First-principles data

We ran r²SCAN on HSE06 geometries on a Cr_Zn center in wurtzite zinc oxide (charge +2, spin 1, about C3v symmetry, nucleus: Zn with 4 O at 1.94 to 2.11 Å, 3.27 Å from the atom with the most spin, mean of 9 alike) (remark: the isotropic part lacks core polarization) and found that its isotropic hyperfine coupling constant of ⁶⁷Zn is 3.37 MHz and its ⁶⁷Zn anisotropic hyperfine constant b (A∥ = a + 2b) is 0.23 MHz. We ran DD-PBE0 on HSE06 geometries on a H_i-Li_Zn pair in IGZO [P2/m, #10] (Ga and Zn ordered in rows, charge +1, spin 1/2, about C1 symmetry, nucleus: Zn with 4 O at 1.93 to 1.98 Å, 2.53 Å from the atom with the most spin) (remark: the isotropic part lacks core polarization) and found that its isotropic hyperfine coupling constant of ⁶⁷Zn is -16.6 MHz and its ⁶⁷Zn anisotropic hyperfine constant b (A∥ = a + 2b) is 1.83 MHz.